Simulation summary

DFT-r2SCAN gives the (100) surface of MnPdGa4 (I4/mmm) a work function of 3.9 eV.

DFT-HSE06 predicts that Cs<sub>2</sub>BaI<sub>4</sub> (R-3, rhombohedral) has a calculated least direct gap of 4.64 eV.

DFT-r2SCAN gives Fe<sub>3</sub>Co<sub>4</sub> (C2/m, monoclinic) a density of 8.45 g/cm³, an energy above competing phases of 49 meV/atom, a cohesive energy of 4.84 eV/atom and a states at Fermi level of 0.53 per eV per atom.

DFT-r2SCAN gives ZrCrFe (Cmcm, orthorhombic) a shear modulus of 64 GPa and a Young's modulus of 156 GPa.

spin-polarised G₀W₀@HSE06 (with r²SCAN+U's spin-orbit coupling added) predicts that ZnFeO<sub>2</sub> (Fdd2, orthorhombic) (start: HSE06) has a band gap by G0W0 from HSE06 with spin-orbit coupling of 1.28 eV, a splitting of the conduction edge between the spins by G0W0 from HSE06 with spin-orbit coupling of 0.00 eV and a margin from the conduction edge up to the lowest empty d level by G0W0 from HSE06 with spin-orbit coupling of 2.97 eV.

r²SCAN+rVV10 gives MgAl<sub>2</sub>TeSe<sub>3</sub> (Pnma, orthorhombic) a bulk modulus of 55 GPa.

r²SCAN+rVV10 predicts that ZnGeSiO<sub>5</sub> (P2/c, monoclinic) has a volume of 15 Å³/atom.

DFT-r2SCAN predicts that Mg<sub>7</sub>Zn<sub>2</sub>Fe<sub>21</sub>O<sub>39</sub>N (Cm, monoclinic) has a magnetic moment of 1.1 μB/atom.

DFT-r2SCAN predicts that ordered Sn<sub>0.75</sub>Si<sub>0.25</sub> (P-1, triclinic) has a density of 5.12 g/cm³, an energy above competing phases of 65 meV/atom, a cohesive energy of 3.55 eV/atom and a states at Fermi level of 0.11 per eV per atom.

DFT-r2SCAN predicts that MnCoPt (P-3m1, trigonal) has a volume of 14 Å³/atom.

DFT-HSE06 gives TaMo<sub>2</sub>O<sub>6</sub> (P4<sub>2</sub>nm, tetragonal) a volume of 12 Å³/atom.

DFT-r2SCAN predicts that Ca2CuIn (P63/m) has a magnetic moment of 0.0 μB/atom.

r²SCAN+U+rVV10 gives Cu<sub>2</sub>FeGaRh<sub>2</sub>O<sub>7</sub> (R3m, rhombohedral) a calculated least direct gap of 0.83 eV.

r²SCAN+U predicts that Ni<sub>2</sub>MoO<sub>5</sub> (I4<sub>1</sub>/amd, tetragonal) has a calculated least direct gap of 1.65 eV.

r²SCAN+rVV10 gives In<sub>2</sub>WO<sub>7</sub> (P-1, triclinic) a formation energy of -1.8 eV/atom.

DFT-r2SCAN predicts that GdZrO4 (P-1) has a volume of 14 Å³/atom.